Simulation summary

According to HISS, a thin (100)-oriented layer of HfMoZr (around 8 angstroms thick, outermost zirconium swapped out for niobium) has a calculated band gap of 0.00 eV.
According to hybrid DFT (HSE06), Ti2ZrMoTe8 (P2/m) (remark: not the ground state) has a calculated band gap of 0.00 eV.
At the hybrid DFT (HSE06) level, the (11-20) surface of CsLaSTe (R3m) (6.7 Å film) shows a calculated band gap of 2.23 eV.
At the hybrid DFT (HSE06) level, LiRaFeF6 (P312) shows a calculated band gap of 5.33 eV.
According to DFT (PBEsol), the (11-20) MgPbS$_2$ surface (R-3m) (9.7 Å slab) has a calculated band gap of 0.62 eV.
At the hybrid DFT (HSE06) level, the (110) AlFe$_2$ surface (I4$_1$/amd) (3.8 Å slab) shows a calculated band gap of 0.00 eV.
According to DFT (PBEsol), CoCr$_3$NbTa (P2/m) has a calculated band gap of 0.00 eV.
At the hybrid DFT (HSE06) level, Ca9In4 (I4/m) shows a calculated band gap of 0.00 eV.
At the DFT (PBEsol) level, the (010) CN$_2$Zr$_8$ surface (C2/m) (11.5 Å slab) shows a calculated band gap of 0.00 eV.
At the optB86b-vdW level, AgTa$_8$ (I4/mmm) shows a calculated band gap of 0.00 eV.
According to HISS, the (101) Co$_2$RbSe$_2$ surface (I4/mmm) (3.7 Å slab) has a calculated band gap of 0.00 eV.
According to HISS, the (110) triclinic copper(II) tungstate surface (10.3 Å slab) (remark: not the ground state) has a calculated band gap of 3.91 eV. In the lab, bulk CuWO4 (P-1) shows a band gap of 2.3 eV.
According to SCAN, the (100) In$_2$S$_4$Te surface (I4/m) (14.5 Å slab) has a calculated band gap of 1.69 eV.
According to r²SCANh, Ga$_{11}$Ge$_6$O$_{30}$Sc (P1) has a calculated band gap of 4.31 eV.
At the hybrid DFT (HSE06) level, the (110) CuNi$_4$Pt$_5$ surface (P4/mmm) (3.8 Å slab) shows a calculated band gap of 0.00 eV.
At the r²SCAN+rVV10 level, the (010) surface of ZnTiO3 (Cmc21) (20.5 Å film) shows a calculated band gap of 2.72 eV. Experiment gives bulk ZnTiO3 (R-3) a band gap of 3.06 eV.